Computed values

r2SCAN run on C14 Laves phase Cd2Ca finished: DOS near E_F (about ±0.4 eV) = 0.456 states/eV per atom